Computed values

[DFT-LDA] FeNi2HgN (P4/mmm, #123): electronic density of states near the Fermi level (within about 0.2 eV) = 0.899 states/eV per atom, spin polarization around the Fermi energy = -37.26 %, largest on-site spin moment = 1.960 μ_B
[RPA@r2SCAN] ReOs (Pmma, #51): mixing energy relative to Re and Os in the P63/mmc structure = -110.2 meV per atom
[rMS-RPBEl] TaRuNiAl (F-43m, #216) (remark: doubtful: the average over energy may be far from the value at the Fermi level itself, and can even change the other way): electronic density of states near the Fermi level (within about 0.2 eV) = 0.801 states/eV per atom
[DFT (PBEsol)] Li4SrSb2 (R-3m, #166), shear strain of +1.5% between the [1-100] and [0001] directions (remark: without LO-TO splitting): highest Γ-point phonon frequency = 393 1/cm
[HSEsol] Al6P3As2Sb (Pmm2, #25): calculated smallest valence-to-conduction band gap at the same k-point = 1.530 eV
[GW (G0W0@r2SCAN)] CsRbH2I4 (I422): calculated smallest valence-to-conduction band gap at the same k-point = 6.020 eV
[DFT (PBEsol)] La5LuBi2O6 (Cm): volume per atom = 21.2 Å^3/atom
[MS-PBEl] Ag2CuPSe4 (I-4, #82): volume per atom = 23.6 Å^3/atom